PET-OMat-S (machine-learned potential) gives GaAl4P2As3 in Imm2 a Voigt–Reuss–Hill shear modulus of 42.00 GPa, a modulus of elasticity (Hill average) of 105.3 GPa, a polycrystalline Poisson's ratio ν (Hill average) of 0.253, an empirically estimated Vickers hardness of 6.343 GPa, a polycrystalline longitudinal sound velocity of 6.083 km s⁻¹ and a shear sound speed (polycrystalline) of 3.497 km s⁻¹.
PBEsol+D3(BJ) predicts that a tellurium atom occupying a chlorine lattice site (Te_Cl) (site 1 of 2) in CaHCl₂ in P1̄ (1 of 20 replaced) has a total spin moment per cell of 1 μ_B and a highest spin moment of any atom of 0.429 μ_B.